DFT results

compound, case, theory, remark, shortest Ga–C bond [Å], largest bond length d(Ga–C) [Å], adsorbate–substrate bond distance d(Ga–O) [Å], vertical offset Δz from the highest non-H atom of the pre-adsorption surface [Å]
hydroxyl-covered monoclinic ZrO₂(1̄11) with a bridging OH density of 4.5 × 10¹⁴ cm⁻², "Ga atom (bonded to 3 C, and to O of the surface) of intact adsorbed GaEt3, adsorbed at an areal density of 0.75/nm²", r²SCAN+rVV10, a bond of the surface opens, 1.98, 2.03, 2.02, 1.9